Simulation summary

According to PBE+SOC, NaCl-type rubidium iodide has an orientationally averaged effective hole mass (harmonic average) of 1.036 m_0.
At the PBE level, W2MoCrN4 (Cm) (+1.5% biaxial strain in the (100) plane, other dimensions held) (remark: doubtful) shows a computed VBM–CBM gap of 0.00 eV.
At the PBE level, FeBi2ScO6 (R3, No. 146) (remark: doubtful) shows an effective mass of electrons of 3.70 m_0.
According to SevenNet-l3i5+D3(BJ) (machine-learned potential), SrCaHf2O6 (Imm2) has a wavenumber of the lowest-lying optical phonon at the Brillouin zone centre (negative if imaginary) of 51.62 cm⁻¹.
According to vdW-DF2, Al2GaIn2P5 (R3m, No. 160) has a computed VBM–CBM gap of 1.11 eV.
At the PET-MAD-S 1.6 (machine-learned potential) level, SnSi2CGe2 (P3m1, No. 156) shows a V/N of 19.4 Å³/atom.
At the PET-OMAD-S (machine-learned potential) level, Al3Ga2Sb4As (R3m, No. 160) shows a wavenumber of the lowest-lying optical phonon at the Brillouin zone centre (negative if imaginary) of 33.26 cm⁻¹.
At the PBE level, ordered W0.5Mo1.5N (Imm2, No. 44) shows an electronic DOS in a window of about ±0.4 eV centered on the Fermi energy of 0.579 states/eV per atom.